First-principles data

When a Mg(Si) center in beta-Si3N4 (#176) (in its lowest form at each charge) is calculated with r2SCAN meta-GGA (remark: not checked against measurements), the minimum principal component of the elastic dipole tensor, charge state -2, Fermi level at the valence band maximum (positive for expansion) is 11.5 eV, the intermediate principal component of the defect elastic dipole in charge state -2, Fermi energy at the valence-band maximum, positive for a defect that expands the host is 17.7 eV and the elastic dipole tensor, max. principal value (q = -2, EF at VBM, > 0 for expansion) is 19.6 eV.
We ran transition-state theory on ωB97M-V//r²SCAN+rVV10 on the reaction O-H* + HfCl4 → O-HfCl3* + HCl at a full inhibitor layer of pivalic acid (bound by tBuCOOH + OH* → C5H9O2* + H2O; 2.8 per nm²) on amorphous SiO2 film surface with an areal OH density of 4.1/nm² (1.45 nm² cell, gas at 10 Pa) (remark: not checked against measurements; one patch of a glass that a learned potential made; the slab has a lower form; with estimated vibrations) and found that its log10 of the site-normalized net reaction rate in s⁻¹ at 150 °C, with competing channels neglected is 4.0, its log10 of the site-normalized net reaction rate in s⁻¹ at 250 °C, with competing channels neglected is 4.1 and its log10 of the site-normalized net reaction rate in s⁻¹ at 350 °C, with competing channels neglected is 3.8.
When a surface O atom (bonded to H and 2 Al; accepting an H bond from O, donating an H bond to Cl, donating an H bond to O; 2.5 Å below the adsorbate-free surface's top heavy atom) beside reacted ClF3 (split into ClFO (with O from the slab, with no bond to the surface) and 2 × F (on Al)) on am-Al2O3 with a surface OH concentration of 7.2 per nm² (coverage 0.90 per nm²) is calculated with HSE06 ΔSCF on r²SCAN+rVV10 geometries (remark: its lab check passed, but had no case like this; one small patch, and a learned potential made the glass; the surface is metastable, as it has a lower form; other products may be lower), the O 1s core-electron binding energy (CEBE) from the adsorbate-free substrate's vacuum level on a scale anchored to one measured line is 538.24 eV and the ΔEB(O 1s) relative to the substrate line is 2.25 eV.
We ran r2SCAN meta-GGA on a H(i) center in monoclinic HfO2 (charge +1, C1 symmetry, local vibrational mode: the 2nd highest of 2, a bend or wag of H across its bond to O) and found that its wave number within the harmonic approximation is 956 cm-1 and its ¹⁸O-labelled mode wavenumber in the harmonic approximation (label replacing one ¹⁶O at 0.98 Å from the H of the defect) is 953 cm-1.
We ran HSE06 on r²SCAN geometries on a Ga atom (neighbours O at 1.79, 1.83 and 1.89 Å; H at 1.58 Å; nearest metal Zn at 2.90 Å; 1.58 Å from the defect) at interstitial H (charge -1; as H on metal; nearest metals Ga at 1.6 Å, Zn at 2.0 Å, Ga at 2.7 Å, Ga at 2.8 Å and Zn at 3.0 Å) in amorphous InGaZnO4 generated with a cooling rate of 3 K/ps (remark: such values missed their lab check; a learned potential made the glass; usually not the lowest form at this charge) and found that its C_Q(⁷¹Ga) is 21.6 MHz and its η (EFG) is 0.87.
When the reaction aniline → C6H6N* + H* (by C-H scission, with the H going to the surface's O) on 0.50 ML O/Mo(110) in the (2×1) phase (3-fold hollow sites) (1.12 nm² cell) is calculated with rev-vdW-DF2//r²SCAN+rVV10 (remark: not checked against measurements), the reaction energy to the adsorbed products, relative to the separated reactants is -0.58 eV.
We ran ωB97M-V//ωB97X-D3(BJ) on formation of the Br⁺ fragment ion from gaseous LaOBr⁺ by neutral loss of LaO (remark: not checked against measurements) and found that its 0 K dissociation energy is 7.11 eV.
When Ta(HF)NF2* → TaNF2* + HF* on TaN(10-11) (ε phase, N-term.) is calculated with rev-vdW-DF2 (remark: this method missed its lab check; freeing the products takes more than this barrier; a reactant or product has no intact minimum; further bonds break past the saddle), the reaction barrier measured from the adsorbed reactant is 0.11 eV.
When the reaction ZnEt2 → C4H9Zn* + H* (by C-H scission, with the H going to the surface's N; ZnEt2 = diethylzinc) on bare TiN(100) surface (1.16 nm² cell) is calculated with r²SCAN+rVV10, the dTS(H–N) of the bond formed in the reaction is 1.16 Å, the dTS(C–H) of the bond cleaved in the reaction is 1.60 Å and the lower bound on ν_imag of the transition state is 394 cm-1.
When the SiH/HfSi(210) adsorption system (Si-terminated surface, crystal axes chosen so that b < c < a) is calculated with rev-vdW-DF2, the q_ads (Bader) is -0.43 e, the change in work function due to adsorption of one adsorbate per 1.07 nm² is 0.21 eV and the highest harmonic vibrational frequency of the adsorbate is 1619 cm-1.
We ran r2SCAN meta-GGA on the recoil ejection of CuCl from the surface of initially bare Cu(111), then modified (added Cl: 1.5 per nm²) (kick along the outward normal to the group CuCl as a whole with ligands that it shared with its neighbours, which has 9 Cu-Cu and 2 Cl-Cu bonds to the surface and whose Cu lies 1.84 Å below the highest atom, 0.66 nm² cell at 0 K) and found that its mean length of its Cu-Cu bonds to the surface (before the kick) is 2.54 Å, its mean length of its Cl-Cu bonds to the surface (before the kick) is 2.37 Å, its Cu-Cl bond length within the group (before the kick) is 2.38 Å, its total Bader charge of the group before recoil is -0.42 e, its QTAIM charge of the kicked Cu atom prior to the kick is 0.13 e and its average net atomic charge (Bader) per Cu atom bonded to it before the recoil is applied is 0.03 e.
When interstitial Si in diamond-cubic Ge (Fd-3m) (neutral, 1e20 defects/cm³) is calculated with PBEsol (partly with r²SCAN force constants) + T-matrix and Boltzmann transport (remark: the same calculation in r2SCAN missed its lab check; from a small supercell, whose images affect the defect strongly; the host's gap nearly or wholly closes in this functional), the ⟨τph-def⁻¹⟩ at 0.5 THz is 0.11 ns⁻¹, the ⟨τph-def⁻¹⟩ at 1 THz is 2.5 ns⁻¹, the ⟨τph-def⁻¹⟩ at 1.5 THz is 67 ns⁻¹, the ⟨τph-def⁻¹⟩ at 2 THz is 97 ns⁻¹, the ⟨τph-def⁻¹⟩ at 3 THz is 84 ns⁻¹ and the ⟨τph-def⁻¹⟩ at 4 THz is 100 ns⁻¹.